DFT results

According to BEEF-vdW + harmonic transition-state theory on rescaled rev-vdW-DF2 geometries and vibrations, inward diffusion of O at the stepped Ir(211) surface (the most weakly bound atom of an adsorbed layer of 9.6 O atoms/nm² (7 per cell), with the others left on the surface, from its most stable site on the surface to that up to 2.15 Å deep) (remark: not checked against measurements; rough, as the saddle is mainly a motion of other atoms; the saddle leads to a state with another adatom moved) has a log10 of the rate constant in s⁻¹ (200 °C) of -6.1, a log10 of the rate constant in s⁻¹ (300 °C) of -2.8 and a log10 of the rate constant in s⁻¹ (400 °C) of -0.5.
At the RPBE//rev-vdW-DF2 level, the reaction Al(EtCp)(CH3)* → Al(CH3)* + (EtCp)* on Al/Ir-terminated IrAl(110) shows an activation barrier from the adsorbed reactant of 0.30 eV.
According to hybrid DFT (HSE06), a niobium atom occupying a silicon lattice site in zinc-blende SiGe (an ordered alloy, net spin 1 μB at charge 0 and 2 μB at charge -1) (remark: such barriers missed their lab check, and real ones can be far lower) has a Marcus capture barrier (hole capture at charge -1) of 1.37 eV.
At the harmonic transition-state theory on RPBE//rev-vdW-DF2 level, the reaction Ti(NH2)(Cp)* + H* → Ti(NH2)* + CpH* on N/Ti-terminated TiN(100) (remark: a lower minimum lies just before the saddle; only an estimate, as no saddle converged) shows a log10 of the forward rate constant in s⁻¹ (200 °C, per site at unit coverages) of -13.7, a log10 of the forward rate constant in s⁻¹ (300 °C, per site at unit coverages) of -8.9 and a log10 of the forward rate constant in s⁻¹ (400 °C, per site at unit coverages) of -5.6.
According to r2SCAN+rVV10, the reaction N-MoCl4* + NH3 + NH3 → N-MoCl3(NH2)* + NH3·HCl (co-reactant's ligand exchange; following N-H* + MoCl5 → N-MoCl4* + HCl; the grafted Mo is bonded to one N of the surface; one surface proton has also moved) on β-Si₃N₄(0001) surface with 6.0 NH₂/nm² and 6.0 NH/nm² (1.50 nm² cell) has a zero-point correction to the co-adsorption energy of both molecules before reaction of 0.18 eV.
At the transition-state theory on rev-vdW-DF2//r2SCAN+rVV10 level, RuO4 adsorbed on a full inhibitor layer of benzenethiol (bound by PhSH → C6H5S* + ½ H2; 5.4 per nm²), less one molecule per cell, on Cu (111), bare (1.48 nm² cell) (remark: not checked against measurements; it binds more strongly between the inhibitors; the adsorbed precursor is ionized, so this holds only at about one per cell; with estimated vibrations) shows a Arrhenius activation energy of molecular desorption (250 °C) of 0.59 eV, a log10 of the rate constant of molecular desorption in s⁻¹ (150 °C) of 8.4, a log10 of the rate constant of molecular desorption in s⁻¹ (250 °C) of 9.8 and a log10 of the rate constant of molecular desorption in s⁻¹ (350 °C) of 10.6.
At the r2SCAN+rVV10 level, one Ar atom in amorphous carbon-doped silicon oxide (SiCOH) with a methyl/Si molar ratio of two thirds (represented by Si₂₇C₁₈O₄₅H₅₄) (at one cell's lowest site, centred 2.9 Å from the nearest atom of the undisturbed glass, closest contact Ar to H 3.01 Å, at rest) (remark: the glass is a bond-switching model) shows a Bader charge of Ar of 0.00 e, a largest displacement of an atom of the glass of 0.15 Å and a strain energy of the glass of 0.01 eV.
At the r2SCAN ΔSCF on r2SCAN+rVV10 geometries level, an O atom (in C4H8O; bonded to C, and to Si of the surface) of reacted butanal (inserted into a surface Si-O bond) on dehydrated a-SiO₂ (strained, exposed Si sites, 1.4 free OH nm⁻²) (coverage 0.69 per nm²) (remark: its lab check passed, but had no case like this; one small patch, and a learned potential made the glass; the surface is metastable, as it has a lower form; other products may be lower) shows a core-level O 1s binding energy (from the vacuum level of the adsorbate-free surface, calibrated to one measured line) of 538.05 eV, a core-level O 1s binding-energy shift (relative to the substrate's own line) of -0.12 eV, an initial-state part of the O 1s shift (relative to the substrate's own line) of 0.14 eV and a final-state (screening) part of the O 1s shift (relative to the substrate's own line) of -0.26 eV.